DFT results

| Crystal | System | Method | Remark | Result |
|---|---|---|---|---|
| free-standing (101) slab of tetragonal (P42/nmc) Hf₀.₅Zr₀.₅O₂ with 3 cation layers | indexed with a = 3.6 Å, b = 3.6 Å, c = 5.2 Å, alternating Hf/Zr layers, coverage of 4 H₂O per 45 Å² surface cell on each side | HSE06 on r2SCAN+rVV10 geometries | not checked against measurements; it may have no barrier to the lower form; sensitive to the arrangement of H; only metastable | abs(E_vac(top face) − E_vac(bottom face)) 0.04 eV; ionisation potential shift relative to the clean slab (measured from the bulk valence band maximum, averaged over the two faces) -1.78 eV |
| slab model of the orthorhombic Pbcn ZrO₂ (110) surface (free-standing, 4 cation layers) | reference cell for hkl: 5.0 × 5.6 × 5.2 Å, adsorbate loading per face: 3 H₂O per 39 Å² | r2SCAN+rVV10 | not checked against measurements; the Pbcn crystal isn't quite a minimum; it may have no barrier to the lower form; some molecules are loosely bound and turn easily; sensitive to the arrangement of H; only metastable | abs(E_vac(top face) − E_vac(bottom face)) 0.00 eV; ionisation potential shift relative to the clean slab (measured from the bulk valence band maximum, averaged over the two faces) 0.73 eV |
| a free-standing (001) film of 6 cation layers cut from tetragonal (P42/nmc) HfO2 | indexed on a 3.6 × 3.6 × 5.2 Å cell, with 1 HF taken up on each face per 25 Å² cell | HSE06 on r2SCAN+rVV10 geometries | not checked against measurements; the film left that phase as it relaxed, and what it became depends on the search; sensitive to the arrangement of H | abs(E_vac(top face) − E_vac(bottom face)) 0.23 eV |